crystal & symmetry & case & theory & result \\
\hline
monoclinic HZO & Pc & - & PBEsol & smallest first-neighbour distance of zirconium 2.031 Å; longest Zr bond length in the first coordination shell 2.246 Å \\
monoclinic TaNbV$_2$O$_{10}$ & Pm & +1% uniaxial strain parallel to [010] & revPBE & conduction-band effective mass 2.27 m₀ \\